Simulation summary

| compound | symmetry | system | observed | method | remark | B_0 [GPa] |
|---|---|---|---|---|---|---|
| In3NPAs | P3m1 | - | - | PET-MAD-S 1.6 (machine-learned potential) | - | 75 |
| TiO2 | P42/mnm | on the lattice of SnO2 | TiO2 (rutile, P42/mnm): bulk modulus = 222 GPa (isothermal, K' fixed at 4, high-pressure compression) | PET-OMat-S (machine-learned potential) | - | 78 |
| BaPbSn₂O₆ | P4/mmm, no. 123 | - | - | SevenNet-l3i5 (machine-learned potential) | - | 140 |
| La₂LuAlO₆ | C2/m, no. 12 | - | - | MACE-MPA-0+D3(BJ) (machine-learned potential) | - | 174 |
| rutile tungsten dioxide | - | - | - | PET-OMAD-S (machine-learned potential) | - | 285 |
| B2 ZrCu | - | - | ZrCu (amorphous): bulk modulus = 101.2 GPa (metallic glass) | PET-OMat-S (machine-learned potential) | - | 114 |
| Sn₂Si₃Ge₅ | I4̄m2, no. 119 | - | - | GFN1-xTB (tight binding) | - | 71 |
| TaNbP₂ | Imm2, no. 44 | - | - | PET-OMat-S+D3(BJ) (machine-learned potential) | - | 208 |
| TiTaRu₂ | P4/mmm, no. 123 | - | - | PET-OMat-S (machine-learned potential) | - | 225 |
| GaAlNP | P3m1, no. 156 | - | - | PET-OMat-S (machine-learned potential) | - | 99 |
| trigonal Te | P3221 | - | bulk modulus = 23 GPa (298 K) | SevenNet-0 (machine-learned potential) | doubtful: it relaxed to a cell whose proportions differ from the given one's by over 8% | 50 |
| W7Co | C2/m | - | - | EAM (force field) | not the ground state | 264 |
| 4H-ZnS | P63mc | started as P63mc (form 1) | ZnS (cubic, F-43m): bulk modulus = 77.1 GPa | DFT-PBEsol | - | 99 |
| ZrTaInC | P6̄m2, no. 187 | - | - | PET-OMat-S (machine-learned potential) | - | 136 |
| B20 PtAl | P213 | - | - | MEAM (force field) | - | 220 |
| rock-salt lithium bromide | Fm3̄m, no. 225 | - | bulk modulus = 23.8 GPa (NaCl structure, 298 K, adiabatic) | SCAN | - | 29 |